Computed values

Formula, System, Functional, Remark, Lower limit of log10 of the uptake rate on oxidised Cu over that on SiO2 at 150 °C, Lower limit of log10 of the uptake rate on oxidised Cu over that on SiO2 at 250 °C, log10(rox-Cu/r_SiO2) upper bound (150 °C), log10(rox-Cu/r_SiO2) upper bound (250 °C)
Cu2O(100) with 5.6 bridging OH per nm² (a model of copper's native oxide) versus amorphous SiO2 with 4.1 OH per nm², "initial uptake of tricarbonyl(trimethylenemethane)ruthenium after the inhibitor (dimethylamino)trimethylsilane (100 Pa; a layer with a one-molecule gap in each cell wherever it stays), precursor at 10 Pa", transition-state theory on optB88-vdW//r²SCAN+rVV10 (no better than guessing on published processes), "r2SCAN+rVV10 missed its lab check on sticking probabilities; first steps on ideal surfaces, not a film's selectivity; one patch of a glass that a learned potential made; the limits are for a further step that takes 1 s or no time; the reference surface relaxed to a lower form; the slab has a lower form; this approach missed its lab check on selectivity; uptake on SiO2 is rough; uptake on oxidised Cu may be too low", -1.8, -3.3, 4.8, 6.0